alpha-quartz SiO2 (space group P3221), Mg on Si's site, charge -1, spin 1/2, about C1 symmetry, nucleus: O with 1 Si at 1.57 Å and 1 Mg at 1.88 Å, 2.76 Å from the atom with the most spin by HSE06 hybrid DFT (remark: HSE06, which gave the structure, may spread the hole too far) -> ¹⁷O hyperfine coupling (Axx + Ayy + Azz)/3 -22.4 MHz, ¹⁷O axial hyperfine parameter b with A∥ = a + 2b -26.2 MHz, oxygen-17 quadrupole coupling constant (QCC) 2.96 MHz, EFG asymmetry (Vxx − Vyy)/Vzz 0.76, atomic spin population (Voronoi partitioning) 0.162 electrons, local s-channel spin population (PAW-sphere projection) 0.004 electrons
baddeleyite-type HfO2, Hf(i) center, charge +1, spin 1/2, about C1 symmetry, nucleus: O with 4 Hf at 2.11 to 2.25 Å, 2.24 Å from the atom with the most spin by HSE06 hybrid DFT -> ¹⁷O hyperfine coupling (Axx + Ayy + Azz)/3 -4.83 MHz, ¹⁷O axial hyperfine parameter b with A∥ = a + 2b -2.10 MHz, oxygen-17 quadrupole coupling constant (QCC) 2.23 MHz, EFG asymmetry (Vxx − Vyy)/Vzz 0.77, atomic spin population (Voronoi partitioning) 0.036 electrons, p-projected spin magnetization within the atom's PAW sphere 0.005 electrons